Simulation summary

Calculations on Pt12Te15I (space group R3m, No. 160) with HISS yield an electronic density of states near the Fermi level (within about 0.4 eV) of 0.259 states/eV per atom.
Calculations on N_C in TiTa2C2 (space group C2/c, No. 15) (site fraction 1/12) with BEEF-vdW yield an electronic density of states near the Fermi level (within about 0.4 eV) of 0.501 states/eV per atom.
With AM05, we obtain for SnTa2S6 (space group P-1, No. 2) an electronic density of states near the Fermi level (within about 0.4 eV) of 0.238 states/eV per atom.
Calculations on SrCuBi (space group P4/nmm, No. 129) with OFR2 yield an electronic density of states near the Fermi level (within about 0.4 eV) of 0.155 states/eV per atom.
With HSE06 hybrid DFT, we obtain for Be_Cu in fcc copper (6.25% Be-doped) an electronic density of states near the Fermi level (within about 0.4 eV) of 0.235 states/eV per atom.
With HSE12, we obtain for La_Ca (site 2 of 3) in SrCa6Mg2 (space group P4/mmm, No. 123) (site fraction 1/24) an electronic density of states near the Fermi level (within about 0.4 eV) of 0.811 states/eV per atom.
With DFT (PBEsol), we obtain for O_i⁰ in LaCu7O12 (space group Im-3, No. 204) (supercell size: 40 atoms) an electronic density of states near the Fermi level (within about 0.4 eV) of 0.455 states/eV per atom.
With DFT (PBEsol), we obtain for Fe_Co⁰ in TaFeCo4 (space group F-43m, No. 216) (supercell size: 24 atoms) an electronic density of states near the Fermi level (within about 0.4 eV) of 1.240 states/eV per atom, a spin polarisation near the Fermi level of -51.47 %, a net μ_spin per cell of 25.6 μB and a maximum spin magnetic moment on a single atom of 2.595 μB.
With HSE06 hybrid DFT, we obtain for Ti2NAs (space group P63/mmc) an electronic density of states near the Fermi level (within about 0.4 eV) of 0.269 states/eV per atom.
Calculations on MgLa2Cu4Si3 (space group P-4m2, No. 115) with HISS yield an electronic density of states near the Fermi level (within about 0.4 eV) of 0.327 states/eV per atom.
With DFT (PBEsol), we obtain for V_Mg⁰ in MgCu5 (space group P6/mmm, No. 191) (supercell size: 36 atoms) an electronic density of states near the Fermi level (within about 0.4 eV) of 0.329 states/eV per atom.
With r²SCAN+rVV10, we obtain for Ga_Fe⁰ in FeInGaO4 (space group Imma, No. 74) (supercell size: 28 atoms) an electronic density of states near the Fermi level (within about 0.4 eV) of 0.141 states/eV per atom, a spin polarisation near the Fermi level of -71.53 %, a net μ_spin per cell of 11.79 μB and a maximum spin magnetic moment on a single atom of 3.524 μB.
With HSE12s, we obtain for a neutral H interstitial in SrPd4Bi2 (space group I4/mcm) (28-atom cell) an electronic density of states near the Fermi level (within about 0.4 eV) of 0.389 states/eV per atom.
With r2SCAN meta-GGA, we obtain for V_Y⁰ in La3Y3ScSe8 (space group R-3m, No. 166) (supercell size: 30 atoms) an electronic density of states near the Fermi level (within about 0.4 eV) of 0.426 states/eV per atom.
Calculations on Au substituting for Ir (next to 4 Ir, 6 Ta and 2 W) in Ta3WIr4 (space group Pmmm) (1 in 16) with DFT-LDA yield an electronic density of states near the Fermi level (within about 0.4 eV) of 0.637 states/eV per atom.
Calculations on Pb_In in Zr5In2Sn (space group I4/mcm, No. 140) (site fraction 1/8) with SG4 yield an electronic density of states near the Fermi level (within about 0.4 eV) of 1.126 states/eV per atom.
Calculations on Ge substituting for Bi (5-fold site) in Ba2Ag4Bi3Sb (space group C222) (1 in 9) with DFT-LDA yield an electronic density of states near the Fermi level (within about 0.4 eV) of 0.365 states/eV per atom.
With HSE06 hybrid DFT, we obtain for Au_Mg in Mg2Y3Al (space group P-3m1, No. 164) (site fraction 1/12) an electronic density of states near the Fermi level (within about 0.4 eV) of 0.635 states/eV per atom.
Calculations on θ-tantalum(III) nitride with DFT (PBEsol) yield an electronic density of states near the Fermi level (within about 0.4 eV) of 0.064 states/eV per atom.
With HSE06 hybrid DFT, we obtain for Al_Si (site 4 of 4) in Nb4IrPd3Si4 (space group Pm, No. 6) (site fraction 1/8) an electronic density of states near the Fermi level (within about 0.4 eV) of 0.364 states/eV per atom.
With r²SCAN+rVV10, we obtain for Zr3Co2Ga4 (space group P-6, No. 174) an electronic density of states near the Fermi level (within about 0.4 eV) of 0.509 states/eV per atom.
With HSE06 hybrid DFT, we obtain for Ga substituting for Si (site 2 of 5) in Sn2Si5C6Ge (space group Cm) (20% Ga) an electronic density of states near the Fermi level (within about 0.4 eV) of 0.128 states/eV per atom.
With mBEEF, we obtain for V_Ti⁰ in Ti2Si3 (space group P6_3/mmc, No. 194) (supercell size: 40 atoms) an electronic density of states near the Fermi level (within about 0.4 eV) of 0.483 states/eV per atom.
With HSE06 hybrid DFT, we obtain for TiV7 (space group R-3m) an electronic density of states near the Fermi level (within about 0.4 eV) of 1.294 states/eV per atom.